First-principles data

With r2SCAN+rVV10, we obtain for Cs1 Se3 V3 (P21/m) a volume of 24.6 Å³ per atom.
With r²SCAN, we obtain for CoZn2 (I4/mmm) a volume of 15.1 Å³ per atom.
With r²SCAN, we obtain for Bi2 Ca1 O6 (P42/mnm) a volume of 14.1 Å³ per atom.
With r2SCAN+U+rVV10, we obtain for ScV2O6 (Cm) a volume of 12.8 Å³ per atom.
Calculations on Bi2 Ca1 O6 Si1 (P-1) with r²SCAN yield a volume of 14.4 Å³ per atom.
With r²SCAN, we obtain for Ba2 N5 P1 W1 (P21/m) a volume of 18.4 Å³ per atom.
Calculations on Be1 H6 Rb2 Sr1 (Fm-3m) with r²SCAN yield a volume of 14.5 Å³ per atom.
With r2SCAN+rVV10, we obtain for Bi5 Ru3 (P-1) a volume of 27.6 Å³ per atom.
Calculations on Al1 Nb1 O3 (P63/mmc) with r²SCAN yield a volume of 10.2 Å³ per atom.
Calculations on Cu1 La1 Mn1 O6 Sr1 (R3) with r2SCAN+U yield a volume of 11.4 Å³ per atom.
With r2SCAN+U, we obtain for Sr2YMnO5 (P-42m) a volume of 15.4 Å³ per atom.
With HSE06, we obtain for Cu1 Li1 Mg6 O8 (Fm-3m) a volume of 9.1 Å³ per atom.
With r²SCAN, we obtain for C2 Ca2 Cr1 N2 Ta1 (P63/mmc) a volume of 11.9 Å³ per atom.
Calculations on Ag1 Al2 Cr1 (P4/mmm) with r²SCAN yield a volume of 15.4 Å³ per atom.
Calculations on Pt4CuSb3 (Cmcm) with r2SCAN+rVV10 yield a volume of 19.2 Å³ per atom.
Calculations on HfRu2Te6 (Pnnm) with r2SCAN+rVV10 yield a volume of 25.6 Å³ per atom.